Simulation summary

Formula & Space group & System & Functional & Result & measured \\
\hline
MnBe3 & P-4m2 & - & r2SCAN & highest magnetic moment on any atom 3.16 μB; spontaneous magnetization 0.00 T; magnitude of the spin polarization at the Fermi level 0.00 %; energy change from FM to the most stable non-FM ordering -91 meV per magnetic atom & - \\
W3Ge & Pm-3n & no spin & r2SCAN & crystallographic density D$_{x}$ 16.95 g/cm3; cohesive energy 6.77 eV/atom; Fermi-level density of states 0.406 per eV per atom & - \\
fluorite-type nickel disilicide & - & - & r2SCAN & calculated band gap 0.00 eV & - \\
half-Heusler LiMgSb & - & - & r2SCAN+rVV10 & net magnetic moment μ 0.00 μ_B/atom & - \\
Y$_{3}$Cu$_{4}$ & R$\bar{3}$ & - & r2SCAN & calculated band gap 0.00 eV & - \\
Cu$_{3}$ZnO$_{4}$ & P$\bar{1}$ & - & r2SCAN & highest magnetic moment on any atom 0.59 μB; spontaneous magnetization 0.00 T; energy change from FM to the most stable non-FM ordering -55 meV per magnetic atom & - \\
Mn$_{4}$Rh$_{3}$Pt & I4/mmm & - & r2SCAN & crystallographic density D$_{x}$ 10.77 g/cm3; energy relative to the most stable decomposition products 17 meV atom⁻¹; cohesive energy 4.86 eV/atom; Fermi-level density of states 1.05 per eV per atom & - \\
Ag$_{4}$Mn$_{3}$V$_{5}$S$_{16}$ & P1 & - & r2SCAN+rVV10 & net magnetic moment μ 0.64 μ_B/atom & - \\
TiNb$_{3}$Te$_{2}$Se$_{4}$ & C222$_{1}$ & double counting: fixed, kelvin: 600 & PBEsol+DMFT at 600 K with a fixed double counting & relative DMFT spectral weight of the magnetic ions at the poorer gap edge (taken as 0 for no gap or a gap set by a wide band) 0.00 % & - \\
2H-BaMnO3 & P63/mmc & double counting: following, bands: pbesol, kelvin: 600 & PBEsol+DMFT at 600 K & DMFT fractional weight of one magnetic ion species in the states at the poorer gap edge 55 % & - \\
Zr3BN5 & Pbam & - & r2SCAN & net magnetic moment μ 0.00 μ_B/atom & - \\
Ga$_{2}$MoO$_{5}$ & Pnnm & - & r2SCAN & E$_{f}$ -2.01 eV/atom & - \\
LaCuO$_{3}$ & Fd$\bar{3}$m & - & r2SCAN+U & shear modulus of elasticity 42 GPa; tensile modulus 114 GPa & - \\
CrOsO4 & P21212 & - & r2SCAN & shear modulus of elasticity 109 GPa; tensile modulus 284 GPa & - \\
MgSn$_{18}$S$_{41}$ & P1 & - & r2SCAN+rVV10 & bulk modulus K 20 GPa & - \\
TiGeMoO$_{6}$ & Pmn2$_{1}$ & - & r2SCAN+U & V/N 10.4 Å3/atom & - \\
La2ZnNiS5 & P21 & - & r2SCAN+rVV10 & V/N 20.8 Å3/atom & - \\
K$_{5}$HfO$_{3}$N & Pbca & - & r2SCAN & V/N 21.2 Å3/atom & - \\
Ba$_{2}$CaMnSe$_{4}$ & P4/mmm & - & r2SCAN & crystallographic density D$_{x}$ 4.56 g/cm3; energy relative to the most stable decomposition products 271 meV atom⁻¹; cohesive energy 4.20 eV/atom & - \\
FeGeF$_{7}$ & C222$_{1}$ & - & r2SCAN+U+rVV10 & crystallographic density D$_{x}$ 4.16 g/cm3; energy relative to the most stable decomposition products 3 meV atom⁻¹ & - \\
Cu$_{3}$As$_{2}$ & Ibam & - & r2SCAN+rVV10 & V/N 14.8 Å3/atom & - \\
AlN (aluminum nitride) & Pm$\bar{3}$n & - & r2SCAN & crystallographic density D$_{x}$ 2.70 g/cm3; energy relative to the most stable decomposition products 134 meV atom⁻¹; cohesive energy 5.69 eV/atom & AlN (P63mc): cohesive energy 5.76 eV per atom (heats of formation); AlN (point group 6mm, P63mc): density 3.26 g/cm³ \\
BaV$_{3}$NS$_{4}$ & Pmmn & no spin & r2SCAN & crystallographic density D$_{x}$ 4.48 g/cm3; cohesive energy 4.95 eV/atom; Fermi-level density of states 0.803 per eV per atom & - \\
Cu3FeGaRh3O9 & P3m1 & - & r2SCAN+U & calculated lowest direct bandgap 0.96 eV & - \\